DFT results

[HSE06] tetragonal Hg₅GaMg₂Te₈ in I4̄2m, no. 121, far configuration: calculated max. energy gap near EF = 0.398 eV
[optB88-vdW] RuPtNi2Al4 in P4mm, neutral Al vacancy (next to 6 Al, 4 Ni and 4 Pt), 32-atom cell: density of states N(E) averaged over approximately EF ± 0.4 eV = 0.392 states/eV per atom
[HISS] orthorhombic cobalt phosphosulfide in Pmn2₁, no. 31, (110) surface plane, d_slab = 13.3 Å: ionization energy = 5.95 eV
[r2SCAN] hexagonal PtLaAs in P6₃/mmc, no. 194: a-axis lattice constant = 4.369 angstrom, lattice constant c = 8.195 angstrom
[HSE06] hexagonal NaRb₂P in P6₃/mmc, no. 194, (101̄0) surface plane, d_slab = 9.1 Å: calculated Eg = 0.29 eV
[r2SCAN] LiUFe4P4 in Cmmm: a-axis lattice constant = 5.343 angstrom, cell length b = 9.081 angstrom, lattice constant c = 5.321 angstrom
[PET-OMat-S (machine-learned potential)] monoclinic ordered Ba₀.₅Ca₀.₅N₂ in C2, no. 5: mean atomic volume = 16.1 Å³/atom
[r2SCAN] Sr2MgS3 in P-3m1, neutral S vacancy (next to 3 Mg and 3 Sr), 24-atom cell, from the pure elements: defect formation energy = 5.09 eV
[r2SCAN] Ni3InSn2 in P6/mmm, neutral In vacancy, 36-atom cell, from the pure elements: defect formation energy = 2.42 eV
[MS-PBEl] rhombohedral RuLiO₃ in R3c, no. 161, (112̄0) surface plane, d_slab = 5.0 Å: calculated Eg = 0.00 eV
[HISS+SOC] orthorhombic Al₂CuPtRu₂ in Cmmm, no. 65, (010) surface plane, d_slab = 12.6 Å: calculated Eg = 0.00 eV
[PBEsol] rhombohedral AlCu₂Co in R3m, no. 160, (112̄0) surface plane, d_slab = 3.9 Å: total magnetic moment per atom = 0.39 Bohr magnetons per atom